La2AgCu (Pmn21), (100) surface, 7.0 Å film | r²SCAN | surface energy per unit area: 0.94 J m-2
Y3AlSe2 (Immm), (001) surface, 6.3 Å film | r2SCAN+rVV10 (remark: doubtful: it includes the strain energy of another functional's geometry) | surface energy per unit area: 1.25 J m-2
ordered CdS<sub>0.5</sub>Se<sub>0.5</sub> (I-42d), (110) surface plane, d<sub>slab</sub> = 6.3 Å | r²SCAN | surface energy per unit area: 0.44 J m-2
SnV (P6/mmm), (10-10) surface plane, d<sub>slab</sub> = 12.5 Å | HSE (remark: doubtful: it includes the strain energy of another functional's geometry) | surface energy per unit area: 1.59 J m-2
CLa<sub>6</sub>N<sub>2</sub> (P-1), (110) surface plane, d<sub>slab</sub> = 12.4 Å | r²SCAN (remark: doubtful: it includes the strain energy of another functional's geometry) | surface energy per unit area: 0.78 J m-2
Bi<sub>4</sub>Rh (P4/nbm), (110) surface plane, d<sub>slab</sub> = 6.6 Å | LDA (remark: doubtful: it includes the strain energy of another functional's geometry) | surface energy per unit area: 0.77 J m-2
CuNiZr<sub>2</sub> (P2<sub>1</sub>/m), (001) surface plane, d<sub>slab</sub> = 17.8 Å | HSE (remark: doubtful: it includes the strain energy of another functional's geometry) | surface energy per unit area: 2.05 J m-2
Ag<sub>4</sub>Pd<sub>5</sub> (I4/mmm), (100) surface plane, d<sub>slab</sub> = 16.8 Å | GGA-PBEsol | surface energy per unit area: 1.73 J m-2